Computed values

crystal, space group, system, method, remark, "line energy of the dislocation, sum of core energy and elastic strain energy [eV/Å]"
GaN, #186, "mixed-type threading dislocation with Burgers vector a+c, b = 1/3⟨11-23⟩, line direction [0001], slip plane (1-100), lowest-energy core found, dislocation dipole with 17 Å core separation", HSE06 on r2SCAN geometries, "not checked against measurements; a split core, whose energy depends on the cell; the lowest core is split in two, so its energy depends on the cell", 3.813